At the r2SCAN with HSE06 band edges level, a missing oxygen atom in BaHf(PO4)2 (C2/m) (4i site, fractional coordinates 0.31, 0, 0.9, growth regime where this defect forms most readily) (remark: further charges may be stable; From another starting structure this defect rearranged the whole cell, so a lower form exists, its energies are upper limits, and its levels may be wrong) shows a defect formation energy with EF halfway between the VBM and CBM of 1.00 eV. According to r2SCAN+rVV10 with HSE06 band edges, hydrogen at an interstitial site in Rb3GePSe7 (P-1) (growth conditions giving the lowest defect formation energy) (remark: further charges may be stable) has a defect formation energy with EF halfway between the VBM and CBM of 1.65 eV.